Calculated properties

PBEsol gives C49 TiSi$_{2}$(001) (7.2 Å thick film) a mean density of states in a window of roughly ±0.2 eV centred on E$_{F}$ of 0.464 states/eV per atom.
PBE predicts that the (001) surface of Mo2CoS4 [C2/m] (10.8 Å film) has a mean density of states in a window of roughly ±0.2 eV centred on E$_{F}$ of 0.763 states/eV per atom.
LDA gives WAs [I41md] a mean density of states in a window of roughly ±0.2 eV centred on E$_{F}$ of 0.622 states/eV per atom and a mean carrier speed at the Fermi energy of 4.159 10⁵ m/s.
PBEsol gives α-MoGe$_{2}$(001) (12.8 Å thick film) a mean density of states in a window of roughly ±0.2 eV centred on E$_{F}$ of 0.374 states/eV per atom.
PBE predicts that a sheet of ordered FeS$_{0.5}$Se$_{0.5}$ [P4mm, No. 99] (5 monolayers) (remark: doubtful) has a mean density of states in a window of roughly ±0.2 eV centred on E$_{F}$ of 0.629 states/eV per atom.
RPBE gives Cd2SSe [P4/mmm] (remark: doubtful) a mean density of states in a window of roughly ±0.2 eV centred on E$_{F}$ of 0.061 states/eV per atom.
vdW-DF-cx predicts that a (010) slab of titanium iridium silicide TiIrSi$_{2}$ [Pmc2$_{1}$, No. 26] (9.3 Å thick film) has a mean density of states in a window of roughly ±0.2 eV centred on E$_{F}$ of 0.671 states/eV per atom.
PBE gives Ti2NbN3 [Immm] a mean density of states in a window of roughly ±0.2 eV centred on E$_{F}$ of 0.428 states/eV per atom.